BaIrNiZn [R3m] by MACE-MPA-0 (machine-learned potential) → volume per atom 22 Å^3/atom
As3Ga5N2 [C2], neutral Ga self-interstitial (Ga_i), supercell size: 30 atoms, reference: pure elements by r²SCAN → defect formation energy 3.4 eV
(0001) CoMn3 surface [P6_3/mmc], 7.8 Å thick layer by r²SCAN → mean NN distance 2.300 angstrom, geometric slab thickness excluding atomic radii 5.877 angstrom, separation of the closest pair of atoms 2.271 angstrom
Cu2ZnSiSe4 [I-42m], Ga substituting for Zn, 1 in 4 by r²SCAN → a-axis lattice constant 5.582 angstrom, lattice parameter c 10.97 angstrom, mean dopant–neighbour distance over the 4 closest atoms 2.549 angstrom, volume change per atom 1.126 %
Sc4As3Se [Cmmm], neutral Se vacancy, 32-atom cell by HSE → DOS near EF (about ±0.4 eV) 0.241 states/eV per atom
Ba3YFe2O9 [P-3m1], neutral Ba interstitial, 30-atom cell by GGA-PBEsol → DOS near EF (about ±0.4 eV) 0.392 states/eV per atom, near-EF spin polarization -55.85 %, total magnetization of the cell 8.256 μ_B, largest local spin magnetic moment μ_spin 1.662 μ_B
(11-20) Co2NiRu surface [R3m], 7.6 Å thick layer by r²SCAN (remark: doubtful) → surface formation energy 2.4 J/m2
(110) vanadium phosphide surface [I4_1md], 13.3 Å thick layer by r2SCAN+rVV10 → electron work function 4.3 eV
Au5Sn [R32], Na substituting for Sn, 1 in 4 by r2SCAN+SOC (remark: doubtful) → substitution energy E_sub -0.6 eV
PtS6Ta2 [C2/m], Sb incorporated on the S sublattice (Sb_S) (site 2 of 3), substituted fraction x = 1/18 by r2SCAN+D3(BJ) → a-axis lattice constant 12.36 angstrom, b-axis lattice constant 3.308 angstrom, lattice parameter c 10.16 angstrom, mean dopant–neighbour distance over the 3 closest atoms 2.703 angstrom, volume change per atom 4.715 %
AlC2Zr3 MAX phase [P6_3/mmc], Pb incorporated on the Zr sublattice (Pb_Zr) (6-fold site), substituted fraction x = 1/18 by r2SCAN+SOC → substitution energy E_sub 8.0 eV
InPd6Sb [P-6m2], Pb incorporated on the In sublattice (Pb_In), substituted fraction x = 1/6 by GGA-PBEsol → substitution energy E_sub 0.9 eV
CN [Pnnm] by HSEsol → computed minimum direct band gap 6.027 eV
TaNb2HfO8 [Pmmm] by GGA-PBEsol → formation enthalpy -2.9 eV per atom
lanthanum yttrium oxide [P-6m2], As incorporated on the O sublattice (As_O), substituted fraction x = 1/18 by r2SCAN+D3(BJ) → total magnetization of the cell 1 μ_B, largest local spin magnetic moment μ_spin 0.506 μ_B
(100) Hf3Te surface [I-4], 11.1 Å thick layer by GGA-PBEsol → surface formation energy 1.7 J/m2